Simulation summary

Crystal; System; Theory; Remark; Adsorption energy for molecular (undissociated) adsorption, negative if favorable [eV]
Cu(111) (clean surface); "tetrakis(tert-butoxo)hafnium adsorbed on a full inhibitor layer of ethanol (bound by EtOH → C2H5O* + ½ H2; 4.7 per nm²), less one molecule per cell,, 1.48 nm² surface unit cell"; r2SCAN+rVV10; not checked against measurements; -0.97
amorphous SiO2 with 4.1 OH per nm²; "MoO2Cl2 adsorbed on a full inhibitor layer of pivalic acid (bound by tBuCOOH + OH* → C5H9O2* + H2O; 2.8 per nm²), less one molecule per cell,, 1.45 nm² cell"; HSE06-D3(BJ)//r2SCAN+rVV10; "not checked against measurements; one patch of a glass that a learned potential made; the slab has a lower form"; -0.81
amorphous Si3N4 with 4.3 NH2 and 4.3 NH per nm²; pinacolborane adsorbed, 1.16 nm² cell; ωB97M-V//r2SCAN+rVV10; "not checked against measurements; one patch of a glass that a learned potential made; the slab has a lower form"; -0.99
amorphous Al2O3 with 7.2 OH per nm²; "MoO2Cl2 adsorbed on a full inhibitor layer of isopropanol (bound by iPrOH + OH* → C3H7O* + H2O; 3.6 per nm²), 1.11 nm² cell"; HSE06-D3(BJ)//r2SCAN+rVV10; "not checked against measurements; one patch of a glass that a learned potential made; the slab has a lower form"; -0.57
W(110) (clean surface); "dichlorobis(cyclopentadienyl)hafnium adsorbed on a full inhibitor layer of bis(dimethylamino)dimethylsilane (bound by SiMe2(NMe2)2 → SiC4H12N* + C2H6N*; 1.3 per nm²), less one molecule per cell,, 1.48 nm² surface unit cell"; optB88-vdW//r2SCAN+rVV10; not checked against measurements; -1.60
bare Ru(0001); "bis(ethylcyclopentadienyl)ruthenium adsorbed on a full inhibitor layer of isopropanol (bound by iPrOH → C3H7O* + ½ H2; 3.8 per nm²), less one molecule per cell,, 1.57 nm² cell"; optB88-vdW//r2SCAN+rVV10; not checked against measurements; -0.73
amorphous HfO₂ surface with an OH density of 6.7 nm⁻²; "bis(ethylcyclopentadienyl)ruthenium adsorbed on a full inhibitor layer of aniline (bound by aniline + OH* → C6H6N* + H2O; 4.2 per nm²), less one molecule per cell,, 1.19 nm² surface unit cell"; rev-vdW-DF2//r2SCAN+rVV10; "not checked against measurements; one patch of a glass that a learned potential made"; -0.68
clean TiN(100); "tricarbonyl(trimethylenemethane)ruthenium adsorbed on a full inhibitor layer of thiophene (bound by thiophene → C4H3S* + ½ H2; 3.9 per nm²), less one molecule per cell,, 1.78 nm² surface unit cell"; optB88-vdW//r2SCAN+rVV10; not checked against measurements; -1.31